Computed values

Mo3Pt2Cu3 [P-4m2] by r2SCAN → unit-cell edge length a 3.888 Å, unit-cell edge length c 7.454 Å
YB4 [P4/mbm] by r2SCAN → unit-cell edge length a 7.102 Å, unit-cell edge length c 4.018 Å, calculated density 4.330 g/cm³, average nearest-neighbour interatomic distance 1.904 Å, closest atom–atom distance 1.632 Å; vs measured: a = 7.09, c = 4.01 Å (tetragonal D1e), density = 4.36 g/cm³ (tetragonal)
Tl3SeI [P6_3/mmc] by r2SCAN → unit-cell edge length a 7.517 Å, unit-cell edge length c 7.734 Å
Hf5FeSb2 [C2/c], point defect Mo_{Fe}, site fraction 1/4 by r2SCAN → unit-cell edge length a 12.23 Å, b 10.87 Å, unit-cell edge length c 5.598 Å, average distance from the dopant site to its 10 nearest neighbors 2.771 Å, volume change per atom 1.375 %
Ta2Ru3Co3 [Pmm2], point defect Ga_{Co} (site 1 of 2), site fraction 1/12 by r2SCAN → unit-cell edge length a 3.716 Å, b 5.371 Å, unit-cell edge length c 5.338 Å, average distance from the dopant site to its 12 nearest neighbors 2.680 Å, volume change per atom 0.891 %
MgCdZn2O4 [Pmm2] by r2SCAN → unit-cell edge length a 3.297 Å, b 6.682 Å, unit-cell edge length c 4.635 Å
Na2TlFeO4 [P2/m] by r2SCAN → unit-cell edge length a 5.572 Å, b 3.205 Å, unit-cell edge length c 5.704 Å
Ti4Nb2CN5 [C2/m] by r2SCAN → unit-cell edge length a 10.13 Å, b 3.039 Å, unit-cell edge length c 8.632 Å
YbZnPb, (10-10) slab, roughly 8 angstroms thick by PBEsol → unit-cell edge length a 4.692 Å, b 7.334 Å, average nearest-neighbour interatomic distance 2.909 Å, vertical distance between the top and bottom atoms 7.183 Å
Ba3InGaSn2 [Imm2] by r2SCAN → unit-cell edge length a 4.682 Å, b 5.244 Å, unit-cell edge length c 20.94 Å, calculated density 5.385 g/cm³, average nearest-neighbour interatomic distance 3.119 Å, Ba–neighbour distance averaged over the 7 closest atoms 3.682 Å
ScHfPt [Pnma] by r2SCAN → unit-cell edge length a 6.645 Å, b 4.604 Å, unit-cell edge length c 8.023 Å
MoSTe, point defect Sb_{Mo} (8-fold site) in a sheet, site fraction 1/12 by r2SCAN → unit-cell edge length a 3.416 Å, b 5.912 Å, vertical distance between the top and bottom atoms 3.705 Å, average distance from the dopant site to its 2 nearest neighbors 2.541 Å, per-atom area change ΔA/A0 3.329 %
Sc3Ir2Co [P-3m1] by PBEsol → unit-cell edge length a 4.467 Å, unit-cell edge length c 10.94 Å, calculated density 10.16 g/cm³, average nearest-neighbour interatomic distance 2.712 Å, closest atom–atom distance 2.697 Å
NbMo4 [I4/m], point defect Ta_{Nb}, site fraction 1/5 by r2SCAN → unit-cell edge length a 7.111 Å, unit-cell edge length c 3.174 Å, average distance from the dopant site to its 8 nearest neighbors 2.772 Å, volume change per atom 0.023 %
HfTi2GeO8 [Immm], point defect F_{O} (next to 1 Hf and 2 Ti), site fraction 1/32 by r2SCAN → unit-cell edge length a 6.040 Å, b 6.468 Å, unit-cell edge length c 6.589 Å, average distance from the dopant site to its 3 nearest neighbors 2.141 Å, volume change per atom 0.510 %
NiTa2O6 [P42/mnm], Cd substituting for Ta, 1 in 8 by r2SCAN → unit-cell edge length a 4.705 Å, unit-cell edge length c 9.107 Å, average distance from the dopant site to its 6 nearest neighbors 2.212 Å, volume change per atom -0.730 %
NiZn2Al6 [P31m] by r2SCAN → unit-cell edge length a 6.907 Å, unit-cell edge length c 3.262 Å
Cr4SnS8 [F-43m] by r2SCAN → unit-cell edge length a 10.14 Å, calculated density 3.718 g/cm³, average nearest-neighbour interatomic distance 2.375 Å, closest atom–atom distance 2.343 Å
Sr3Ti2RuO9 [Cmmm], Nb substituting for Ti, 1 in 4 by r2SCAN → unit-cell edge length a 5.565 Å, b 16.70 Å, unit-cell edge length c 3.936 Å, average distance from the dopant site to its 6 nearest neighbors 1.967 Å, volume change per atom 1.683 %
Fe3B4 [Immm] by PBEsol → unit-cell edge length a 2.822 Å, b 2.956 Å, unit-cell edge length c 12.59 Å, calculated density 6.666 g/cm³, average nearest-neighbour interatomic distance 1.896 Å, closest atom–atom distance 1.707 Å
CaMgAl4 [F-43m], point defect Cd_{Al}, doped with 3.12% cadmium by r2SCAN → unit-cell edge length a 7.834 Å
ordered In0.5Ga0.5P0.5As0.5 [Pm] by r2SCAN → unit-cell edge length a 7.103 Å, b 4.074 Å, unit-cell edge length c 10.02 Å
B2 USb by PBEsol → unit-cell edge length a 3.666 Å, calculated density 12.12 g/cm³, average nearest-neighbour interatomic distance 3.175 Å, closest atom–atom distance 3.175 Å; vs measured: USb (NaCl type, Fm-3m): density = 9.98 g/cm³
LaIrIn4 [Pmma] by r2SCAN → unit-cell edge length a 8.459 Å, b 4.465 Å, unit-cell edge length c 7.497 Å, calculated density 9.269 g/cm³, average nearest-neighbour interatomic distance 2.824 Å, closest atom–atom distance 2.620 Å
ZrSn2S6 [P-31m] by r²SCAN+D3(BJ) → unit-cell edge length a 6.368 Å, unit-cell edge length c 5.975 Å
WAl5 [P6322], Re substituting for W, 12.5% Re by r2SCAN → unit-cell edge length a 4.864 Å, unit-cell edge length c 8.814 Å, average distance from the dopant site to its 12 nearest neighbors 2.762 Å, volume change per atom -0.388 %
Ga5AlSb6 [Pm], point defect Te_{Sb} (site 5 of 6), site fraction 1/12 by r2SCAN → unit-cell edge length a 7.571 Å, b 4.374 Å, unit-cell edge length c 10.67 Å, average distance from the dopant site to its 4 nearest neighbors 2.764 Å, volume change per atom 1.750 %
antifluorite Mg2Ge [Fm-3m], point defect Ag_{Mg}, site fraction 1/16 by r2SCAN → unit-cell edge length a 6.345 Å, average distance from the dopant site to its 4 nearest neighbors 2.778 Å, volume change per atom -0.394 %
TaMoSSe3 [P3m1] by r²SCAN+D3(BJ) → unit-cell edge length a 3.343 Å, unit-cell edge length c 25.57 Å
α-PbO [P4/nmm], Cr substituting for Pb, 1 in 16 by r²SCAN+rVV10 → unit-cell edge length a 3.972 Å, unit-cell edge length c 4.972 Å, average distance from the dopant site to its 4 nearest neighbors 1.979 Å, volume change per atom -1.111 %
CaMgO2, (010) film, about 9 Å thick by PBEsol → unit-cell edge length a 3.147 Å, b 6.381 Å, average nearest-neighbour interatomic distance 2.183 Å, vertical distance between the top and bottom atoms 6.981 Å
VSnS2Se2 [P-3m1] by r²SCAN+rVV10 → unit-cell edge length a 3.555 Å, unit-cell edge length c 12.05 Å